Within DFT (r2SCAN), a neutral Au monovacancy in tetragonal Pt9AuCu2 [P4/mmm, No. 123] (48-atom host supercell) is found to have an electronic DOS in a window of about ±0.4 eV centered on the Fermi energy of 0.839 states/eV per atom.
the (11-20) trigonal RbTlZn2Sb2 surface [P-3m1, No. 164] (d_slab = 4.5 Å) was studied in DFT (r2SCAN), where its VBM depth below vacuum equals 4.16 eV.
Within DFT-LDA, the (10-11) hexagonal Co5Ge3 surface [P6_3/mcm, No. 193] (d_slab = 3.7 Å) is found to have a net spin moment of 0.69 μB per atom.
Within TM, orthorhombic Gd2SnS5 [Pbam, No. 55] is found to have a maximum site-projected spin moment of 6.751 μ_B.
trigonal Zr4Sn2CN [P-3m1, No. 164] was studied in DFT (r2SCAN), where its computed VBM–CBM gap equals 0.00 eV.
CoAl5 [P-3m1] was studied in DFT (r2SCAN), where its electronic DOS in a window of about ±0.2 eV centered on the Fermi energy equals 0.395 states/eV per atom, its spin polarization P close to the Fermi level equals -24.74 % and its maximum site-projected spin moment equals 0.957 μ_B.
Within hybrid DFT (HSE06), KPbF2Br [Cmcm] is found to have a computed VBM–CBM gap of 5.12 eV.
Ga incorporated on the Cd sublattice (site 5 of 5) in orthorhombic Cd5ZnSe5Te [Pmm2, No. 25] (1 in every 10 substituted) was studied in WC (remark: doubtful), where its cell spin magnetic moment equals 0.157 μ_B and its maximum site-projected spin moment equals 0.041 μ_B.